Simulation summary

[PET-OMat-S (machine-learned potential)] CdHgSSe (112̄0) (space group #160), 8.6 Å film: surface energy per unit area = 0.20 J m-2
[TPSS] ordered ZnS₀.₅Se₀.₅ (112̄0) (space group #160), 7.8 Å film (remark: doubtful: it includes the strain energy of another functional's geometry): surface energy per unit area = 0.31 J m-2